Simulation summary

DFT-HSE06 gives interstitial O near the interface of amorphous HfO2 on amorphous InGa3Zn2O8 (1.1 Å into the amorphous InGa3Zn2O8 from interface 1, bonded to 1 Hf + 1 O at charge +2, bonded to 1 Ga + 1 Hf + 1 In at charge -2) (remark: one site in one model; includes a wider rearrangement of the stack; not converged with the cell's size; this method missed its lab check) an effective correlation energy U_eff at charge state 0 of 0.90 eV and an effective correlation energy U_eff at charge state -1 of -1.15 eV.

r²SCAN + T-matrix predicts that interstitial F in 3C-SiC (space group F-43m) (charge -1) (remark: not checked against measurements; the defect's scattering is probably a little low; a charged defect's resonance can depend on the cell's size) has a minimum resonant phonon-scattering frequency, sharp or broad, from the phase shifts δ(ω) of 13 THz.

DFT-PBEsol predicts that the band of the rock of SiH3 bonded to Si (mixed with the motion of the slab's own bonds; 4 modes per cell) at the reacting site after the step Si2H6(g) → SiH3* + SiH3* (at two neighbouring top atoms (bare Si and bare Si)) on otherwise hydrogen-covered silicon (111) face (1.2 nm² cell) (remark: the product may have lower forms) has a harmonic band position averaged over modes with intensities as weights of 488 cm-1.

DFT-HSE06 gives As on In's site near the interface of HfO2 on In-terminated InAs(001) (0.9 Å into the InAs from interface 2, the lower cation-terminated (001) face of InAs against HfO2, at a site bonded to 2 As + 2 O) (remark: one site in one model) a net spin magnetic moment in charge state +1 of 1 Bohr magnetons, a shortest bond length of the As atom, to O, charge state +1 of 1.743 Å, an IAO-based partial atomic charge on As at total charge +1 of 1.04 e and a Hirshfeld spin population of the most spin-polarized atom, As, charge state +1 of 0.41 Bohr magnetons.

PBEsol + non-self-consistent spin-orbit coupling on rescaled r²SCAN geometries predicts that a suspended (0001)-oriented film, 0.71 nm in thickness, of hexagonal WC (space group P-6m2) (5 atomic layers, both faces W-terminated, with 6.8 N atoms/nm² adsorbed in an ordered layer on the top face, 300 K, current along [1-100]) (remark: not checked against measurements) has a ballistic conductance per unit width at E − E_F = -0.2 eV of 6.67 G₀/nm, a ballistic conductance per unit width at E − E_F = -0.1 eV of 6.47 G₀/nm, a ballistic conductance per unit width at E − E_F = +0.1 eV of 4.87 G₀/nm and a ballistic conductance per unit width at E − E_F = +0.2 eV of 4.17 G₀/nm.

rev-vdW-DF2 predicts that gaseous Ni3(hfac)6 (from the crystal with space group P21/c, 4 formula units per primitive cell, an ordered model of a disordered crystal) has a dipole moment of 0.94 D and an average Ni–O bond length of 2.026 Å.

DFT-PBEsol gives F on Se's site in zinc-blende ZnSe (space group F-43m) (charge +1, F relaxed off the site) a length of each of the 2 shortest F–Zn contacts, counting neighbors of F and of its unrelaxed position of 2.02 Å, a 3rd shortest F–Zn distance, counting neighbors of F and of its unrelaxed position of 3.32 Å and an interatomic distance between F and the 4th nearest of the zinc atoms neighboring it or its starting position of 3.33 Å.

transition-state theory on rev-vdW-DF2//r²SCAN+rVV10 gives the etch step (*CH2)SiF2(CH3) + HF(g) + H2O(g) → *CH3 + H2O(g) + SiF3(CH3)(g) (HF breaking the last Si-C back bond, with H2O as the proton's relay) on α-cristobalite SiO2(101) with 4.9 single silanols per nm² (1.63 nm² cell) (remark: r2SCAN+rVV10 missed its lab check on barriers) a lg(k/s⁻¹) at 25 °C, reactant already adsorbed of -20.1, a lg(k/s⁻¹) at 250 °C, reactant already adsorbed of -6.4 and a lg(k/s⁻¹) at 600 °C, reactant already adsorbed of 0.9.

PBEsol on HSE06 geometries gives a Ga dangling bond (backed by three N) with added F (charge 0; at the interface at the Ga face (0001) of GaN; nearest its centre are F at 0.9 Å, Ga at 0.9 Å and N at 2.3 Å) in a stack of SiO2 on the polar faces of GaN (remark: atoms' shifts narrowly missed their lab check; one small model of the interface) an initial-state Ga 2p binding energy shift due to the defect, for a single atom 3.9 Å from the defect centre of 0.07 eV and an initial-state N 1s binding energy shift due to the defect, for a single atom 4.0 Å from the defect centre of 0.07 eV.

r²SCAN+rVV10 gives a short-circuited TiN(111)/Hf0.5Zr0.5O2(001)/TiN(111) capacitor with a polar Pca2_1 film and N-terminated electrodes (8 cation planes thick, ordered alloy, rock-salt TiN strained to fit the film, abrupt single-domain model, polarization counted from cubic fluorite, with 1/2 O added for each outermost cation at its top interface, polarized toward the top interface) (remark: not checked against measurements) a mean cation–anion relative polar displacement along the plane normal in the bulk of 0.29 Å.

DFT-r2SCAN gives a Ga atom (bonded to 4 O; 3.21 Å from the defect) at interstitial H (charge -1; as H on metal; nearest metals Ga at 1.6 Å, Zn at 2.7 Å, Ga at 3.1 Å, Ga at 3.2 Å and Zn at 3.3 Å) in a-InGaZnO (In:Ga:Zn = 1:4:1) (remark: not checked against measurements; a learned potential made the glass; usually not the lowest form at this charge; without the cell's charged background, about 0.2 eV higher per unit of positive charge; with the core hole its sign may differ) a ΔE_B(Ga 1s, initial state) with respect to the pristine-film Ga average of -0.16 eV and a defect-induced initial-state shift in the Ga 1s binding energy of the same atom of 0.02 eV.

B3LYP-D4/C-PCM gives the aqueous cleavage of the Ti-N bond of Ti(OOH)(OH)2-NHTi(OH)3 (a cluster model of titanium nitride in peroxide) by H2O2 (keeping its O-O bond) (3 further explicit waters, etchant at 1 mol/L, a path on which the metal first binds the new group) (remark: this method missed its lab check; the vibrations don't confirm a saddle; the metal has fewer neighbors than in many solids, so may react far more easily than its film; the metal may hold too few waters; ωB97M-V's barriers on metals are below measured ones; forms with a further bridge, which can be much lower, were left out) a Gibbs free energy rise ΔG (25 °C, between the two barrier-defining points of ωB97M-V) of 49.6 kJ/mol.

DFT-r2SCAN predicts that the (Hf(La) + N(O)) complex in hexagonal La2O3 (in its lowest form at each charge) (remark: not checked against measurements) has a relaxation volume of the defect with charge -1, electron chemical potential at the VBM of -2.8 Å3 and a relaxation volume for q = -1, E_F at the CBM of -3.1 Å3.

PBE0-D3(BJ)/SMD//B3LYP-D4 gives the aqueous oxidation of the Ge-Ge bond of Ge(OH)2F-GeH3 (a cluster model of germanium) by peracetic acid (3 further explicit waters, etchant at 1 mol/L, multistep oxidation) (remark: this method missed its lab check) a relative free energy of the product complex (PC) at 25 °C, with the sum of the isolated reactants set to zero of -338.4 kJ/mol.

r²SCAN + T-matrix and Boltzmann transport predicts that the point defect Mg(Si) in zinc blende Ge0.5Si0.5 (space group F-43m) (ordered model, neutral, 2 unpaired electrons, 1e20 defects/cm³, 300 K, relaxation-time approximation) (remark: this method missed its lab check; leaves out scattering by the defect's spin or reorientation; the change in the bonds probably reaches beyond the atoms calculated; rough, as its electronic state depends on the k-points; the real, disordered material conducts heat much less well; sensitive to a small gap between the defect's levels) has a phonon frequency at 50% cumulative lattice thermal conductivity of 1.4 THz and a phonon mean-free-path threshold below which 50% of heat conduction occurs of 830 nm.

BEEF-vdW on rev-vdW-DF2 geometries gives an ordered monolayer of the carboxylic acid C7H6O2 (R-COOH → RCOO* + ½ H2, R = phenyl) on pristine (001) surface of β-Mo2N (3.69 molecules per nm², 2 per cell) (remark: not checked against measurements; r2SCAN+rVV10's magnetism here may be an artefact; the uncoated surface has a lower, rebuilt form) a ΔE_rxn per molecule (vs uncoated surface + gas, negative if favourable) of -2.40 eV.

DFT-r2SCAN gives diffusion of the interstitial C in bulk RhAl (remark: this method missed its lab check) an activation energy for migration of 0.56 eV.

LC-ωPBE-D3(BJ)/SMD//B3LYP-D4 predicts that the Si–N scission reaction between F⁻ and a water-solvated silicon nitride cluster (SiF3-NHSiF3) (3 further explicit waters, etchant at 1 mol/L, an alternative to the lowest path found, associative path) (remark: this method missed its lab check; ωB97M-V's Si-N barriers are far below those from measured etch rates) has a Gibbs energy of activation at 25 °C taken as the largest increase from the reactants or any preceding minimum of 52.6 kJ/mol.

r²SCAN+rVV10 + SOC predicts that an in-plane Cl_S–Cl_S neighbour pair in unsupported monolayer 2H-MoS2 (remark: such values missed their lab check) has a double donor level (2+/+) above E_v of 0.04 eV, a double donor level (2+/+) below E_c of 1.69 eV, a (+2/+1) transition level referenced to vacuum of -6.08 eV, a donor level (+/0) above E_v of 0.97 eV, a donor level (+/0) below E_c of 0.76 eV and a (+1/0) transition level referenced to vacuum of -5.16 eV.

PBEsol on HSE06 geometries predicts that the (Ca(Al) + Hf(Al)) complex in wurtzite AlN (space group P6_3mc) (charge +1, spin 1/2, about C1 symmetry, nucleus: Hf with 4 N at 1.98 to 2.05 Å, part of the defect, 4.74 Å from the atom with the most spin) (remark: the isotropic part lacks core polarization) has a ¹⁷⁷Hf Fermi contact hyperfine interaction of 0.03 MHz and an axial part (A∥ − A_iso)/2 of the ¹⁷⁷Hf hyperfine tensor of 0.03 MHz.

DD-PBE0 on HSE06 geometries predicts that the point defect Tc(Ti) in rutile TiO2 (charge +1, spin 1, about C2 symmetry, nucleus: Ti with 6 O at 1.91 to 2.07 Å, 3.63 Å from the atom with the most spin, mean of 2 alike) (remark: not checked against measurements) has a nuclear quadrupole coupling constant C_Q of ⁴⁷Ti of -22.0 MHz.

optB86b-vdW on r²SCAN geometries gives vacancy-mediated migration of vanadium in cubic OsAl (space group Pm-3m) (on Al's site, paired with a vacancy of Al) (remark: not checked against measurements; a lower, disordered structure isn't counted; in the lowest pair an atom of Os has filled the Al vacancy and left its own site empty) a solute–vacancy binding energy (positive = attractive) of -0.01 eV.

r²SCAN on r²SCAN+rVV10 geometries gives a surface O atom (bonded to H and 2 Hf, and to Hf of the adsorbate; 1.1 Å below the adsorbate-free surface's top heavy atom) beside the adsorbed product of the step O-Hf(NEtMe)3* + H2O → O-Hf(NEtMe)2(OH)* + HNEtMe (earlier: Hf(NEtMe)4 binds at O-H and loses NEtMe as HNEtMe) on amorphous HfO2 surface with OH at an areal density of 6.7 nm⁻² (coverage 0.84 per nm²) (remark: one small patch, and a learned potential made the glass; the product may have lower forms) an atoms-in-molecules (AIM) charge on O in the ground state of -1.42 e and a QTAIM charge of O in the presence of the core hole, including the hole's charge of -0.89 e.

B3LYP-D4/C-PCM with no outer waters predicts that [Rh(NH3)2(H2O)4]³⁺ in aqueous solution (octahedral, singlet) has an O–H bond length for the most positively charged H of 0.976 Å, an E_ZPE of 482.7 kJ/mol and a CN(Rh) of 6.